Q: What does r²SCAN give for CrFeGe2 (space group P21)?
A: The calculated energy gap is 0.00 eV.

Task: estimate the HSE result for Li3PS4 (space group I-42m).
Answer: calculated energy gap 4.03 eV

Task: estimate the r²SCAN result for Si2B2ON4 (space group C2).
Answer: calculated energy gap 5.12 eV

Q: What does DD-r2SCANH with spin-orbit coupling give for Ba1 C4 Cu1 Rb1 (space group I4mm)?
A: The calculated energy gap is 4.30 eV.

Q: What does DD-r2SCANH with spin-orbit coupling give for lanthanum sulfide bromide (space group P21/c)?
A: The calculated energy gap is 4.34 eV.

Q: What does HSE give for antimony telluroiodide (space group C2/m)?
A: The calculated energy gap is 1.19 eV.
In experiments on SbTeI (phase not stated), the optical gap is 1.25 eV (along c, E parallel to c).

Q: What does r²SCAN give for Ca1 Cu1 O5 P1 (space group C2/c)?
A: The calculated energy gap is 0.00 eV.

Task: estimate the r²SCAN result for Ca1 F5 Fe1 (space group C2/c).
Answer: calculated energy gap 2.45 eV